Simulation summary

Q: What does r2SCAN meta-GGA give for Fe2Mn2Cr2GeSi (P-4m2, tetragonal)?
A: The interband ε2 at 3 eV is 15 and the interband ε2 at 5 eV is 8.3.

Q: What does r2SCAN meta-GGA give for IrFe3Hf2 (P63/mmc, hexagonal)?
A: The interband ε2 at 0.5 eV is 54, the interband ε2 at 0.75 eV is 66, the interband ε2 at 1 eV is 53, the interband ε2 at 1.25 eV is 46, the interband ε2 at 1.5 eV is 38 and the interband ε2 at 2 eV is 28.

Q: What does r2SCAN meta-GGA give for SnAl2Ag8 (C2/m, monoclinic)?
A: The interband ε2 at 0.5 eV is 70, the interband ε2 at 0.75 eV is 42, the interband ε2 at 1 eV is 26, the interband ε2 at 1.25 eV is 21, the interband ε2 at 1.5 eV is 15 and the interband ε2 at 2 eV is 13.

Q: What does r2SCAN meta-GGA give for CuPd2Mn (I4/mmm, tetragonal)?
A: The interband ε2 at 0.5 eV is 51, the interband ε2 at 0.75 eV is 22, the interband ε2 at 1 eV is 13, the interband ε2 at 1.25 eV is 18, the interband ε2 at 1.5 eV is 22 and the interband ε2 at 2 eV is 32.